When a Ta atom (in Cl3Ta; bonded to 3 Cl, and to 3 N of the surface) of the adsorbed product of the step N-TaCl4* + H → N-TaCl3* + HCl (earlier: TaCl5 binds at N-H and loses Cl as HCl) on θ-TaN(0001), with a full layer of NH in the places of the next N (coverage 1.12 × 10¹⁴ cm⁻²) is calculated with r2SCAN ΔSCF on r2SCAN+rVV10 geometries (remark: its lab check passed, but had no case like this; an idealized termination; the program warned about the relaxation's electronic state; the slab is probably too thin, so it may be 0.4 eV off; the product may have lower forms; less sure for a transition metal in a compound), the Ta 4f7/2 relative binding energy (substrate line set to zero) is 0.95 eV, the initial-state part of BE(Ta 4f7/2) − BE(substrate Ta 4f7/2) is 1.07 eV and the final-state (screening) contribution to the Ta 4f7/2 binding energy shift from the substrate line is -0.12 eV.